silicon, aluminum substitutional neighboring an indium substitutional (AlSi–InSi), total magnetic moment 0 μB for q = 0 and 1 μB for q = -1
functional: DD-r²SCAN
remark: from an extrapolated curve; such barriers missed their lab check, and real ones can be far lower
classical electron trapping barrier from configuration-coordinate potential energy curves, defect charge 0 before capture: 0.14 eV

amorphous phase of In-Ga-Zn-O with 1:4:1 cation stoichiometry, O atom (bonded to 2 Ga and 1 Zn; 3.61 Å from the defect) at an O vacancy holding one H (charge +1; as H on metal; the missing O was bonded to 3 Ga and 1 Zn; nearest metals Ga at 1.8 Å, Ga at 2.0 Å, Ga at 2.4 Å, Zn at 2.6 Å and Ga at 3.6 Å)
functional: LAK on r²SCAN geometries
remark: such values missed their lab check; a learned potential made the glass
¹⁷O quadrupole coupling C_Q (eQV_zz/h): -4.22 MHz

OH-terminated α-cristobalite SiO2(101) with 4.9 OH nm⁻² as single silanols, reaction In-O-H* + Zr(NMe2)4 → In-O-Zr(NMe2)3* + HNMe2 (next cycle's ligand exchange; following O-H* + InMe3 → O-InMe2* + CH4 and then O-InMe2* + H2O → O-InMe(OH)* + CH4 and then O-InMe(OH)* + H2O → O-In(OH)2* + CH4; the grafted In is bonded to one O and one OH of the surface), periodic cell with a 1.63 nm² cross section
functional: rev-vdW-DF2//r²SCAN+rVV10
remark: r2SCAN+rVV10 missed its lab check on barriers; a barrierless path may exist; a lower path may exist; the starting surface has a lower form
intrinsic activation energy (adsorbed state to transition state): 0.41 eV
saddle-point energy relative to the reactant asymptote: -1.66 eV
activation barrier for the reverse reaction, starting from the adsorbed products: 1.06 eV
overall barrier E_b (biggest climb from any state to a downstream state, up to and including desorption): 1.35 eV

In2O3 with an amorphous structure, O atom (bonded to 3 In; 2.67 Å from the defect) at an O vacancy (charge 0; the missing O was bonded to 3 In; nearest metals In at 1.9 Å, In at 2.0 Å, In at 2.3 Å, In at 2.5 Å and In at 3.4 Å)
functional: DFT-r2SCAN
remark: not checked against measurements; a learned potential made the glass; it may ionize in a larger cell; includes a lasting rearrangement of the glass; with the core hole its sign may differ
initial-state chemical shift of the O 1s binding energy from its mean in the defect-free film: 0.29 eV
O 1s binding energy shift in the initial-state approximation, relative to the same atom without the defect: 0.53 eV

CH3C(O)2CHCO adsorbed on Rh(100)
functional: rev-vdW-DF2
remark: this method missed its lab check
E_f [CH4(g)/H2O(g)/H2(g) reference]: 4.09 eV

orthorhombic (Pca2_1) Hf0.5Zr0.5O2(001) ferroelectric capacitor with Mo(110) electrodes at zero bias, 8-cation-layer monodomain film, cation-ordered, sharp interfaces, bcc Mo electrodes strained to the film lattice, 1/2 excess H per terminal cation at the top interface, P referenced to cubic fluorite and directed toward the top electrode
functional: TASK on r²SCAN+rVV10 geometries
remark: not checked against measurements
out-of-plane electric field in the film (negative when opposite to the polarization): 1.8 MV/cm

magnesia, nitrogen dopant on an oxygen site neighboring a sodium dopant on a magnesium site (NO–NaMg), charge +1, spin 1/2, about Cs symmetry, nucleus: Mg with 6 O at 2.04 to 2.26 Å, 3.01 Å from the atom with the most spin, mean of 2 alike
functional: PBEsol on HSE06 geometries
remark: this charge is never the stable one
e²qQ/h for ²⁵Mg: 5.15 MHz
net unpaired spin inside the atomic Voronoi polyhedron: 0.006 electrons

clean Ge(001) 2×1, reaction C (adatom) + Ge (top layer) → C (top layer) + Ge (adatom) (an adatom's exchange into the top layer), 2.56 nm² slab cell
functional: RPBE//r²SCAN+rVV10
remark: not checked against measurements
activation energy (largest minimum-to-saddle rise): 0.18 eV

surface reaction Ru(CO)5(a) → Ru(CO)4(a) + CO(a) on Al-terminated RuAl(100) with H preadsorbed at 16.1 atoms nm⁻², simulation cell of 1.61 nm² in the surface plane
functional: RPBE//rev-vdW-DF2
remark: any barrier to entering the layer is left out
E_a,app (from the gas-phase reactant): -0.35 eV

dissociation of adsorbed Al(acac)(CH3)2 into adsorbed Al(acac)(CH3) and CH3 on Mo(321), acac: acetylacetonate
functional: harmonic transition-state theory on optB88-vdW//rev-vdW-DF2
remark: the same calculation in rev-vdW-DF2 missed its lab check on barriers
log10(k_f/s⁻¹) at 200 °C: 12.2
log10(k_f/s⁻¹) at 300 °C: 12.4
log10(k_f/s⁻¹) at 400 °C: 12.6
base-10 logarithm of the per-site reverse rate constant in s⁻¹ at 300 °C and unit coverages: 8.0

bare Al(111), F atom (bonded to C; one of 2 alike) of intact adsorbed CF2, coverage 0.91 per nm²
functional: r²SCAN on r²SCAN+rVV10 geometries
remark: at best metastable, as a reacted form is lower
ground-state Bader charge of F: -0.68 e
Bader charge of F with the core hole (hole charge included): 0.01 e
change in adsorbate Bader electron population from the ground state to the core-hole state (overestimates electron transfer): 0.61

the reaction H2* → 2 H* on Al/Ni-terminated NiAl(110) precovered with 4.3 N(CH3)2 per nm², 0.94 nm² cell
functional: rev-vdW-DF2
remark: this method missed its lab check on clean surfaces' barriers; the barrier may be far too high, as the path may not begin at the reactant's lowest pose
activation energy (E_a) relative to the adsorbed reactant state: 0.30 eV
reverse activation energy relative to the separately adsorbed products: 1.05 eV
difference in gas-referenced transition-state energy between the covered and clean surfaces (covered − clean): 0.06 eV

3-atom Mn cluster on Ru(0001) covered by a full monolayer of H in fcc hollow sites, most stable structure located, not reacted with the substrate
functional: DFT-PBEsol
remark: the same calculation in r2SCAN+rVV10 missed its lab check; rests on an intact structure that is metastable against reacting with the surface; a cluster reacted with the surface in this method
per-atom dissociation energy of the supported cluster into isolated adatoms: 0.40 eV
E_(N−1) + E_1 − E_N (adsorbed clusters and isolated adatom): 0.79 eV
E_b/n relative to isolated gas-phase atoms (positive = bound): 3.42 eV

α-aluminium oxide, carbon dopant on an aluminum site neighboring a chlorine dopant on an oxygen site (CAl–ClO), charge +1, spin 1/2, about C1 symmetry, nucleus: Al with 6 O at 1.83 to 1.97 Å, 2.71 Å from the atom with the most spin
functional: DFT-HSE06
remark: the isotropic part lacks core polarization
a_iso(²⁷Al): 38.1 MHz
b(²⁷Al) = (A_∥ − A_iso)/2: 2.48 MHz

V_O near the a-SiO2/a-InGaZnO4 interface, 0.7 Å into the a-InGaZnO4 from interface 2
functional: DFT-r2SCAN
remark: one site in one model; one charge is only metastable; the defect moves or rebonds away from this site; a lower structure may be missing; the same calculation in HSE06 missed its lab check
E_t − E_v (+2/+1), a-InGaZnO4: 3.81 eV

a shorted capacitor of polar (Pca21) HfO2 (001) between Ti-ended TiN(111) electrodes, 8 cation planes thick, rock-salt TiN strained to fit the film, abrupt single-domain model, polarization counted from cubic fluorite, with 1 O added for each outermost cation at its top interface, polarized toward the top interface, at the interface that the polarization points toward
functional: r²SCAN+rVV10
remark: not checked against measurements
distance between the film's outermost cation plane and the first electrode plane: 2.77 Å
corrugation of the electrode plane nearest the film: 0.26 Å
areal charge density σ of the nearer electrode half from Bader analysis: 8.96 e/nm²
mean Bader charge on the outermost oxygen atoms of the film: -1.32 e
Δz_max of the film's O beyond its outermost cations: 1.61 Å

a-SiO2 (1 OH per 6 Si, Si36O75H6 supercell), reaction Si-O + CH3OH → Si-OCH3 + H-O of one molecule with one Si-O bond, 3 typical bonds, averaged
functional: PBE0-D3(BJ) on r²SCAN+rVV10 geometries
remark: barely checked against measurements; the glass is a bond-switching model; probably about 0.2 eV too low, to judge by coupled cluster on molecules; at some sites a higher saddle may lie on the way
activation energy E_a from the lowest-energy pre-reaction state at the bond: 1.94 eV

amorphous InGaO_x (In/Ga = 3/1), In atom (bonded to 4 O and 1 H; to 4 O without the defect; 2.08 Å from the defect) at interstitial H (charge -1; as H on metal; nearest metals In at 2.0 Å, In at 2.1 Å, In at 2.1 Å, In at 2.4 Å and In at 4.0 Å)
functional: DFT-r2SCAN
remark: not checked against measurements; a learned potential made the glass; usually not the lowest form at this charge; without the cell's charged background, about 0.2 eV higher per unit of positive charge; with the core hole its sign may differ
initial-state chemical shift of the In 1s binding energy from its mean in the defect-free film: 0.03 eV
In 1s binding energy shift in the initial-state approximation, relative to the same atom without the defect: -0.21 eV

TiN(111) with NH adsorbed at 100% of the lattice positions that the next N atoms would occupy, Ti atom (in I3Ti; bonded to 3 I, and to 3 N of the surface) of the adsorbed product of the step N-H* + TiI4 → N-TiI3* + HI, adsorbed at an areal density of 1.08/nm²
functional: RPBE ΔSCF on r²SCAN+rVV10 geometries
remark: not checked against measurements; an idealized termination; the product may have lower forms; less sure for a transition metal in a compound
core-level Ti 2p3/2 binding-energy shift (relative to Ti bonded to 4 I in gaseous titanium tetraiodide, after adding the adsorbate-free surface's work function): -5.05 eV

β-Si3N4(0001) with 6.0 F and 6.0 NH per nm², Zr atom (in C6H18N3Zr; bonded to 3 N, and to F of the surface) of reacted Zr(NMe2)4 (split into C6H18FN3Zr (with F from the slab, with no bond to the surface) and C2H6N (on Si)), coverage 0.67 per nm²
functional: r²SCAN ΔSCF on r²SCAN+rVV10 geometries
remark: not checked against measurements; other products may be lower; less sure for a transition metal in a compound
Zr 3d5/2 CLS relative to Zr bonded to 4 N in gaseous TDMAZ: 0.81 eV
initial-state part of the Zr 3d5/2 shift (relative to Zr bonded to 4 N in gaseous Zr(NMe2)4): 1.31 eV
final-state (screening) part of the Zr 3d5/2 shift (relative to Zr bonded to 4 N in gaseous Zr(NMe2)4): -0.50 eV

4H-SiC in P63mc, Ga on Si's site next to Ga on Si's site, in its lowest form at each charge
functional: DFT-r2SCAN
remark: the pair may not be bound; not checked against measurements
lowest principal elastic dipole moment at charge -2 and E_F = E_v (positive sign: defect expands the lattice): 9.7 eV
elastic dipole tensor, middle principal component, q = -2, E_F at VBM, positive if the defect expands the lattice: 10.4 eV
largest eigenvalue of the defect force-dipole tensor at charge -2, with the Fermi level at the valence band edge (positive when the defect expands the lattice): 18.5 eV

amorphous GaZnO_x (Ga/Zn = 1/2), Zn atom (bonded to 4 O; 2.69 Å from the defect) at interstitial H (charge +1; as a hydroxyl; nearest metals Ga at 2.5 Å, Zn at 2.6 Å, Zn at 2.7 Å, Ga at 2.8 Å and Zn at 3.0 Å)
functional: LAK on r²SCAN geometries
remark: such values missed their lab check; a learned potential made the glass; includes a lasting rearrangement of the glass
zinc-67 quadrupolar coupling C_Q: 19.1 MHz

molybdenum phosphide in P-6m2, No. 187, freestanding 0.65 nm thick membrane with (11-20) surface orientation, made, 4-atomic-layer slab, ordered N adsorption on the top side at 5.6 × 10¹⁴ atoms/cm², conduction along [0001] at 300 K, site-projected within atomic spheres
functional: DFT-r2SCAN
remark: magnetic here, unlike the bulk, perhaps spuriously; functionals differ widely on its moments
fraction of the ballistic conductance carried by the adsorbed N atoms: 2.6 %
relative contribution of atomic layer 1 from the top (molybdenum and phosphorus) to the ballistic conductance: 24.8 %
relative contribution of atomic layer 2 from the top (molybdenum and phosphorus) to the ballistic conductance: 20.5 %
relative contribution of atomic layer 3 from the top (molybdenum and phosphorus) to the ballistic conductance: 20.8 %
relative contribution of atomic layer 4 from the top (molybdenum and phosphorus) to the ballistic conductance: 31.4 %

gaseous SbMe, name: methylantimony
functional: binary-encounter-Bethe (BEB) theory on G0W0 levels//ωB97X-D3(BJ)
remark: not checked against measurements
10 eV total electron ionisation (EI) cross-section: 0.629 Å²
12 eV total electron ionisation (EI) cross-section: 1.58 Å²
15 eV total electron ionisation (EI) cross-section: 2.85 Å²
20 eV total electron ionisation (EI) cross-section: 4.97 Å²
30 eV total electron ionisation (EI) cross-section: 7.38 Å²
50 eV total electron ionisation (EI) cross-section: 8.65 Å²

hafnium mononitride in Fm-3m, No. 225, freestanding 0.45 nm thick membrane with (100) surface orientation, made, number of atomic layers N = 2
functional: DFT-r2SCAN
remark: not checked against measurements
formation energy per atom relative to the parent bulk crystal at 0 K: 0.538 eV per atom
energy relative to bulk, normalised to the nominal surface area (T = 0 K): 1.70 J/m2

2H-MoS2 (P63/mmc) with I on 6.25% of the S sites (2.3×10²¹ cm⁻³), bulk layered crystal, periodic array of neutral dopants, at the undoped r2SCAN+rVV10 lattice, no spin-orbit coupling
functional: r²SCAN on r²SCAN+rVV10 geometries
remark: not checked against measurements; its carriers are neither clearly free nor bound
K conduction valley energy referenced to the CBM in the undoped host: 0.064 eV
doping-induced change in the energy of the K electron valley above the conduction band edge: 0.243 eV

gallium antimonide in F-43m, No. 216, under uniaxial tension along [110], all other stress components relaxed
functional: DFT-r2SCAN
length of the most stretched Ga–Sb bond at 12.5% tensile strain: 2.789 Å
length of the most stretched Ga–Sb bond at 15% tensile strain: 2.819 Å
length of the most stretched Ga–Sb bond at 17.5% tensile strain: 2.850 Å
length of the most stretched Ga–Sb bond at 20% tensile strain: 2.879 Å
length of the most stretched Ga–Sb bond at 20.6% tensile strain: 2.883 Å
length of the most stretched Ga–Sb bond at 21.2% tensile strain: 2.888 Å

Cl-for-O substitution in amorphous Ga-Zn oxide with 5 Ga to every 1 Zn, O position with first-shell Ga at 1.85, 1.85, 1.89 Å in the undefected host, E_F at the CB minimum, (1/2)Cl2 and (1/2)O2 as energy references
functional: HSE06 (relaxed in HSE06)
remark: a learned potential made the glass; not checked against measurements; one site in one model; a lower form of another sort isn't counted
formation energy in charge state +1: 3.86 eV

Ta(NtBu)(NEt2)3 adsorbed on hydroxylated β-Ga2O3(010), with 5.8 terminal OH and 5.8 bridging OH per nm², molecular adsorption, coverage 0.49 nm⁻²
functional: ωB97M-V//r²SCAN+rVV10
remark: not checked against measurements; at best metastable, as a reacted form is lower in r2SCAN+rVV10
adsorption energy (negative if bound): -1.47 eV

amorphous GaZnO_x (Ga/Zn = 2/1), Ga atom (bonded to 4 O; 3.70 Å from the defect) at an O vacancy holding one H (charge +1; as H on metal; the missing O was bonded to 2 Ga and 1 Zn; nearest metals Ga at 2.1 Å, Zn at 2.4 Å, Ga at 2.5 Å, Ga at 2.6 Å and Zn at 3.2 Å)
functional: DFT-r2SCAN
remark: such values missed their lab check; a learned potential made the glass; the sign means little, as η is near 1
C_Q(⁷¹Ga): 11.3 MHz
asymmetry parameter η of the electric field gradient tensor: 0.93

reactant complex (RC) for the ligand-exchange reaction MoI4 + BCl3 → MoClI3 + BCl2I in the gas phase, spin multiplicity 3
functional: PW6B95-D3(BJ)//ωB97X-D3(BJ)
remark: not checked against measurements
H(298 K) − ΣH(free reactants, 298 K): -15.8 kJ/mol

amorphous phase of In-Ga-Zn-O with 1:2:1 cation stoichiometry, Ga atom (bonded to 4 O; 3.27 Å from the defect) at interstitial H (charge -1; as a hydroxyl; nearest metals In at 2.6 Å, In at 2.6 Å, Ga at 2.7 Å, Ga at 2.8 Å and Ga at 3.0 Å)
functional: DFT-r2SCAN
remark: such values missed their lab check; a learned potential made the glass; metals trap two of the electrons, and in HSE06 such forms are almost never as stable as charge +1; includes a lasting rearrangement of the glass; the sign means little, as η is near 1
C_Q(⁷¹Ga): 18.1 MHz
asymmetry parameter η of the electric field gradient tensor: 0.97